[MACE-MPA-0 (machine-learned potential)] CdHgZn3Se5 (space group R3m): formation energy = -0.58 eV/atom
[DFT-PBEsol] TiCuNiGa (space group F4̄3m): formation energy = -0.45 eV/atom
[DFT-HSE06] Rb₃NbSe₃Te (space group Cmc2₁), Cm order with 40% unlike pairs: density = 3.799 g/cm³, mean distance to the nearest neighbour = 2.818 Å, lattice constant a = 10.83 Å, lattice constant b = 13.14 Å, lattice constant c = 8.768 Å
[DFT-PBEsol] Mg3La3RuPd2 (space group P-62m): density of states within about 0.2 eV of the Fermi level = 0.711 states/eV per atom
[PET-OMat-S (machine-learned potential)] Ba2Pd2Al (space group Fdd2): volume = 28.0 Å³/atom
[DFT-PBEsol] MgRh₆Pd (space group C2/m): formation energy = -0.07 eV/atom
[r²SCAN+rVV10] BaCd₂ (space group Imma): formation energy = -0.37 eV/atom
[DFT-r2SCAN] Mg₂TiO₄ (magnesium orthotitanate) (space group P4₁22): calculated smallest direct gap = 3.953 eV
[DFT-PBEsol] Pb₃MoO₆ (space group C2/m), -1% biaxial strain in the (001) plane: hole mass (harmonic mean over directions) = 0.551 m_e, median energy of the optical transitions = 3.942 eV, energy relative to the unstrained cell = 1.191 meV/atom, mean in-plane stress, positive in tension = -1.150 GPa
[r²SCAN+rVV10] GeZnO₂ (space group P4mm): calculated band gap = 0.00 eV
[PET-MAD-S 1.6+D3(BJ) (machine-learned potential)] CHN₅O₃ (space group Cc), -0.8% uniaxial strain along [001]: energy relative to the unstrained cell = 0.030 meV/atom, uniaxial stress, positive in tension = -0.112 GPa
[vdW-DF2] YRh₂GeP (space group I4mm): density of states within about 0.2 eV of the Fermi level = 0.572 states/eV per atom
[DFT-PBEsol] PdNi7Si8 (space group Cm), +2% biaxial strain in the (010) plane: density of states within about 0.4 eV of the Fermi level = 0.304 states/eV per atom, energy relative to the unstrained cell = 3.435 meV/atom, mean in-plane stress, positive in tension = 1.593 GPa
[DFT-PBEsol] HgPtF₆ (space group R3̄): formation energy = -1.41 eV/atom
[DFT-r2SCAN] PbTi₂SnO₆ (space group Amm2), -1.5% uniaxial strain along [100], other dimensions held (remark: doubtful): hole mass (harmonic mean over directions) = 0.581 m_e
[PET-MAD-S 1.6 (machine-learned potential)] Sc₄C₂SbAs (space group P6̄m2): bulk modulus = 94 GPa
[HISS] Nb₄Mo₂Si₃Ge (space group Immm): density of states within about 0.4 eV of the Fermi level = 0.441 states/eV per atom
[DFT-r2SCAN] SrAlGeH (space group P3m1): mean electron effective mass = 0.28 m_e
[PET-MAD-S 1.6 (machine-learned potential)] Cd₅BeS₃Se₃ (space group P3m1): formation energy = -0.79 eV/atom
[DFT-HSE06] V₂MoO₈ (space group C2/m), at 4 GPa: calculated band gap = 0.90 eV
[optB86b-vdW] Cr₂Ir (space group Fd3̄m), -0.5% biaxial strain in the (001) plane: density of states within about 0.2 eV of the Fermi level = 0.771 states/eV per atom
[revTPSS] NbV₂Si₆ (space group C222): density of states within about 0.2 eV of the Fermi level = 0.494 states/eV per atom
[BEEF-vdW] Hf₂SnSe₆ (space group P3̄1m): bulk modulus = 21 GPa
[SevenNet-l3i5 (machine-learned potential)] LiAgSnN₂ (space group P4̄m2) (remark: without LO-TO splitting): highest zone-center phonon frequency = 573 cm-1
[HSE06+D3(BJ)] CTe₂ (carbon ditelluride) (space group Pbcn): calculated band gap = 1.34 eV
[DFT-r2SCAN] Zr₂WRu₃Si₃ (space group Amm2): volume = 15.2 Å³/atom
[MACE-MPA-0+D3(BJ) (machine-learned potential)] SrRuTeO6 (space group P312), -1.5% biaxial strain in the (0001) plane: volume = 14.2 Å³/atom
[DFT-PBEsol] Al₇NP₃As₃ (space group R3m): formation energy = -0.47 eV/atom
[DFT-PBEsol] YPt₂Zn₃ (space group P6/mmm) (remark: doubtful): density of states within about 0.2 eV of the Fermi level = 0.452 states/eV per atom
[DFT-HSE06] Fe2Pt3Pd7 (space group C2/m): volume = 14.7 Å³/atom
[DFT-PBEsol] Tl₂SbBi (space group P4̄m2): density of states within about 0.4 eV of the Fermi level = 0.210 states/eV per atom
[optB88-vdW] hexagonal lanthanum oxide, +1.5% shear strain between [1-100] and [0001] (remark: doubtful): hole mass (harmonic mean over directions) = 1.673 m_e